According to DFT-r2SCAN, YCuSe$_{2}$ [P1] has a distance to the next valence band of 0.17 eV.
At the r2SCAN+rVV10 level, C$_{15}$H$_{16}$N$_{2}$O$_{3}$S [P$\bar{1}$] shows a distance to the next valence band of 0.13 eV.
At the r2SCAN+rVV10 level, Pb$_{4}$O$_{2}$(SO$_{4}$)(OH)$_{2}$ [P$\bar{1}$] shows a distance to the next valence band of 0.31 eV.
According to DFT-r2SCAN, KAlB$_{14}$ [Imma] has a distance to the next valence band of 0.19 eV.
According to DFT-r2SCAN, monoclinic promethium oxide has a distance to the next valence band of 0.00 eV.
According to r2SCAN+rVV10, C$_{7}$H$_{6}$BFO$_{2}$ [P$\bar{1}$] has a distance to the next valence band of 0.04 eV.
According to r2SCAN+rVV10, C$_{16}$H$_{20}$N$_{2}$ [P2$_{1}$/c] has a distance to the next valence band of 0.00 eV.
According to r2SCAN+rVV10, C$_{16}$H$_{12}$F$_{5}$NO$_{2}$ [P2$_{1}$] has a distance to the next valence band of 0.00 eV.
According to r2SCAN+rVV10, C17H14AgClN2O5 [P21/m] has a distance to the next valence band of 0.09 eV.
According to r2SCAN+rVV10, Y$_{6}$PtI$_{10}$ [P$\bar{1}$] has a distance to the next valence band of 0.08 eV.
According to DFT-r2SCAN, CdZnSi$_{2}$P$_{4}$ [I$\bar{4}$] has a distance to the next valence band of 0.04 eV.
At the r2SCAN+rVV10 level, PaOSI [R3m] shows a distance to the next valence band of 0.00 eV.